When 1T-TiSe2 (DFT-r2SCAN optimised crystal structure) is calculated with r2SCAN (remark: without dispersion, so weakly bound layers or chains may lie too far apart; it has a gap, or nearly one, in some functional, so may be no metal; the lattice has imaginary phonons at 295 K in one or more functionals), the ⟨v_F⟩ is 4.06 ×10⁵ m/s.
When Bi2Te3-type In2Te3 (R-3m) (r2SCAN structure) is calculated with r2SCAN + SOC (remark: without dispersion, so weakly bound layers or chains may lie too far apart), the ⟨v_F⟩ is 5.04 ×10⁵ m/s.